Compound, Space group, System, Theory, Remark, me* [mₑ], experimental value
MgCdZn2Si2O8, C2, -0.5% biaxial strain in the (010) plane, PBEsol, -, 0.34, -
Al2Ga2P3As, "Pm, no. 6", uniaxial [100] strain of +1.6%, PBEsol, -, 0.25, -
ScB5N6, "Amm2, no. 38", -, PBE+D3(BJ), -, 0.68, -
Li2TaNbSe6, R3, -, LDA, -, 0.33, -
InScO3, P3m1, on the lattice of YScO3, PBE, -, 0.31, -
GeTi3O8, "R3m, no. 160", +3.6% isotropic strain within the (0001) plane, LDA, -, 1.26, -
ordered Cd0.2Zn0.8Se, "R3m, no. 160", -, PBE, -, 0.08, -
KYInTaO6, "P4mm, no. 99", -, LDA, -, 0.41, -
orthorhombic ZnSiN2, Pna21, +0.5% biaxial strain in the (001) plane, PBEsol+D3, -, 0.32, -
TlAl2P3, I-4m2, -, PBE, -, 0.11, -
HfSn2N4, "Pm, no. 6", -, r2SCAN, -, 0.23, -
Al2SnWO8, "Cm, no. 8", -, PBE, doubtful, 2.17, -
RbNaPb2Cl6, "P4/mmm, no. 123", -, PBE+D3, -, 0.83, -
Ge2SbAsS5, "P3m1, no. 156", -, PBE, -, 1.12, -
ordered Sn0.25Si0.75C, "P-43m, no. 215", uniaxial [111] strain of +0.8%, r2SCAN, -, 0.50, -
Ga7PAs6, "R3, no. 146", -, r²SCAN+D3(BJ), -, 0.07, -
Ta2O5 (tantalum pentoxide), "Pmm2, no. 25", -2% isotropic strain within the (001) plane, PBE, -, 0.59, -
zinc aluminate spinel, "Fd-3m, no. 227", -, PBEsol, -, 0.35, -
GaB2N2P, "Cm, no. 8", at 15 GPa, GLLB-SC, -, 0.82, -
matlockite-type BaFCl, P4/nmm, -, r2SCAN, -, 0.55, -
WZ aluminum arsenide, -, at the lattice parameters of GaAs, GLLB-SC, doubtful, 0.33, "unstrained AlAs (zinc blende, F-43m): electron mass = 0.71 m_e (density-of-states)"
ScSbSeTe2, "P2_1/m, no. 11", -1.5% isotropic strain within the (001) plane, PBE+D3(BJ), -, 0.65, -
YLuO3, "P3m1, no. 156", +3% isotropic strain within the (0001) plane, LAK, -, 0.90, -
NaAgAl2S4, C2/m, at 1 GPa, PBEsol, -, 0.45, -
ordered W0.25Mo0.75S2, "Pmm2, no. 25", -, rev-vdW-DF2, doubtful, 0.73, -
MgGeSn2N4, "C2, no. 5", +4.5% [001]/[010] shear strain, PBE+D3, doubtful: the cell isn't fully relaxed, 0.49, -
ordered Cd0.625Zn0.375Te, "Cm, no. 8", -, PBE+D3(BJ), -, 0.06, -
TiGeSi2O8, "P3m1, no. 156", at 5 GPa, LDA, -, 3.96, -
YScInN3, "P3m1, no. 156", -, LDA, -, 0.47, -
SnSi5, "P2_1/m, no. 11", +1% isotropic strain within the (001) plane, PBEsol, doubtful: the gap is so narrow that the bands may be inverted, 0.33, -
CuPt-ordered GaP0.5As0.5, -, -, PBEsol, -, 0.08, -
SrZrO3 (strontium zirconate), "Cmcm, no. 63", -, PBEsol, -, 0.60, -